| formula | symmetry | method | result |
|---|---|---|---|
| MgZr4O9 | C2/m | r2SCAN | atomic volume 11.8 A^3/atom |
| GaZr4N3 | P63/mmc | r2SCAN | elongation ratio of the Wulff shape 1.3; equilibrium crystal shape (ECS) flatness 1; area fraction of the dominant facet family in the Wulff shape 38 %; weighted surface energy of the Wulff shape 1.92 J/m2; 5 nm particle formation energy -1.396 eV per atom; sphericity Ψ of the equilibrium particle shape 0.93 |
| SrLaPd | #63 | r2SCAN+rVV10 | ΔEf -0.50 eV per atom |
| Y4Zr3O12 | #2 | r2SCAN+rVV10 | atomic volume 13.2 A^3/atom |